Simulation summary

| crystal | system | functional | remark | result |
|---|---|---|---|---|
| MgSe(100) [Fm3̄m] grown on YScO₃(001) [Pnma] | - | r²SCAN+rVV10 with HSE06 band edges | - | valence band offset ΔE_v (positive if lower in the substrate) 1.40 eV; conduction band offset ΔE_c (positive if lower in the substrate) -2.37 eV |
| TiB₂(101̄1) [P6/mmm]/InGaAs₂(100) [P4̄m2] [zincblende (110)] interface | - | r²SCAN+rVV10 | - | minimum distance across the interface d_min 2.07 Å; potential step due to the interface dipole 0.15 eV |
| LaB₆(111) [Pm3̄m]/BaHfN₂(001) [P4/nmm] interface | - | r²SCAN+rVV10 | - | minimum distance across the interface d_min 3.03 Å; potential step due to the interface dipole 1.86 eV |
| Os(0001) bonded to TaN-ended ε-TaN-structured TaN(0001) | - | r²SCAN+rVV10 | - | work of separation 3.10 J/m^2; work of adhesion (limited to the metal's work of cohesion) 3.10 J/m^2; contact angle 99 deg; interlayer distance at the interface 2.03 Å |
| amorphous Ge₀.₆Mg₀.₄O₁.₃₇N₀.₁₅/SiGe₃ insulator-semiconductor interface | - | dielectric-dependent PBE0 | a learned potential made the glass; this method failed its lab check | computed E_g,ins 5.500 eV |
| Mg(0001) bonded to Hf-ended SrHfO₃(101) | - | r²SCAN+rVV10 with HSE06 band edges | - | φ_Bn 1.39 eV |
| ZrSi₂(010) [Cmcm]/MgCN₂(011̄2) [R3̄m] interface | - | r²SCAN+rVV10 | this method failed a lab check: work of separation | work of separation 1.03 J/m^2 |
| RuGa/β-Ga₂O₃(010) stack | - | r²SCAN with HSE06 band edges | this method failed its lab check | φ_Bn 0.56 eV; φ_Bp 3.63 eV |
| IrPb gate on amorphous Al₂O₃ | - | r²SCAN with HSE06 band edges | a learned potential made the glass; doubtful | φ_Bp 4.274 eV |
| Al_Si at the abrupt SiO₂/Si(111) interface | 0.49×10¹⁴/cm² | r2SCAN | a nearly equal site gives another shift; an idealized interface; this method failed its lab check | segregation energy relative to bulk silicon -1.13 eV |
| 2D heterostructure SnS₂/ZrSSe | - | r²SCAN+rVV10 with HSE06 band edges | - | conduction band offset ΔE_c (positive if lower in the bottom layer) 0.024 eV |
| NbZn₃/3C-SiC(110) stack | - | r2SCAN | - | interface energy 2.56 J/m^2 |
| InTe(111) [Fm3̄m]/GaP(110) [F4̄3m] interface | - | r²SCAN+rVV10 | - | minimum distance across the interface d_min 2.57 Å; potential step due to the interface dipole -0.52 eV |
| P63/mmc NiSb(0001) on C2/m In2Si2O7(110) | - | r²SCAN+rVV10 | this method failed a lab check: work of separation | work of separation 1.79 J/m^2 |
| TaNi₃/ZnSe(110) stack | - | r²SCAN with HSE06 band edges | this method failed its lab check | φ_Bn 0.81 eV; φ_Bp 1.48 eV |
| SrHfO₃(001) [Pnma]/Ta(110) [Im3̄m] interface | - | r²SCAN+rVV10 | an idealized interface; this method failed its lab check | inverse interfacial capacitance density including ionic relaxation -0.5 m²/F; relaxed-ion EOT penalty -0.2 Å |
| Ag(001) on V2O5(001) (shcherbinaite structure) | - | r²SCAN+rVV10 | - | interlayer distance at the interface 1.72 Å |
| Pa(110) [I4/mmm]/MgAl₂O₄(111) [Fd3̄m] interface | - | r²SCAN+rVV10 | - | minimum distance across the interface d_min 2.34 Å; potential step due to the interface dipole 3.50 eV |
| SrMoO₄(101) [I4₁/a]/HfS₃(001) [P2₁/m] interface | - | r²SCAN+rVV10 | - | work of separation 0.31 J/m^2; minimum distance across the interface d_min 3.01 Å; potential step due to the interface dipole -0.11 eV |
| Rb₂Te(110) [Fm3̄m]/Y₃Al₅O₁₂(110) [Ia3̄d] interface | - | r²SCAN+rVV10 | - | minimum distance across the interface d_min 2.61 Å |
| B in place of Si at the interface of Er3Si5(11-21) on Si(001) | 1.69×10¹⁴ per cm² | HSE06 | another sort of site lies lower; a coarse k-mesh; a lone dopant may differ; an idealized interface; the same calculation in r2SCAN failed its lab check | change in electron barrier height upon doping -0.02 eV |
| Zn in place of Ge or Si at the interface of Si0.5Ge0.5 on Si(111) | 1.95×10¹⁴ per cm² | HSE06 | the alloy is an ordered stand-in | energy on the substitutional site in the interior of Si relative to the main interface site 0.53 eV; energy on the Si site in the first atomic layer of Si₀.₅Ge₀.₅ relative to the main interface site 0.01 eV; substitutional impurity energy on the silicon site in the second atomic plane of Si₀.₅Ge₀.₅, referenced to the principal interface site 0.00 eV; relative energy (Si site in bulk-like Si₀.₅Ge₀.₅ vs. main interface site) -0.06 eV |
| amorphous SiO2/largely crystalline HfO2 with an oxide layer of 50% Ba and 50% Nd | - | r2SCAN | a learned potential made the glass | shift in threshold voltage -1.040 V; thickness added by the inserted layer 2.916 Å; E_form per cation w.r.t. crystalline oxide -0.976 eV |
| crystalline Ta₃Lu gate on amorphous HfO₂, interfacial oxygen 4.5 nm⁻² | - | r²SCAN with HSE06 band edges | a learned potential made the glass; doubtful | φ_Bp 4.293 eV |
| HfSi₂/Si(110) stack, with P segregation | - | r2SCAN | - | interface energy 0.98 J/m^2 |
| Cu(111) bonded to C-ended W₂C(110) | - | r²SCAN+rVV10 | - | work of separation 2.86 J/m^2; work of adhesion (limited to the metal's work of cohesion) 2.86 J/m^2; contact angle 57 deg; interlayer distance at the interface 1.71 Å |
| TiRh₃/3C-SiC(110) stack | - | r²SCAN with HSE06 band edges | this method failed its lab check | φ_Bn 0.76 eV; φ_Bp 1.46 eV |
| HfZrO₄(101) [P1̄]/Pt(100) [Fm3̄m] interface | - | r²SCAN+rVV10 | an idealized interface; this method failed its lab check | inverse interfacial capacitance density including ionic relaxation 0.8 m²/F; relaxed-ion EOT penalty 0.3 Å |
| ZrSi2 on Si(001), with segregated Mg | - | r2SCAN | - | interface energy 1.10 J/m^2 |
| Cmcm TiSi2(010) on Cm InGa3N4(010) [wurtzite (11-20)] | - | r²SCAN+rVV10 | this method failed a lab check: work of separation | work of separation 2.06 J/m^2 |
| TaSi₂(101̄0) [P6₄22] contact on TbVO₄(100) [I4₁/amd] | - | r²SCAN+rVV10 with HSE06 band edges | this method failed a lab check: a barrier's change between two metals on one substrate; 4f levels left out | φ_Bn 0.39 eV; φ_Bp 4.07 eV |
| CaCrO₄(110) [I4₁/amd]/SrHBr(001) [P4/nmm] interface | - | r²SCAN+rVV10 | - | work of separation 0.32 J/m^2; minimum distance across the interface d_min 2.72 Å; potential step due to the interface dipole -0.29 eV |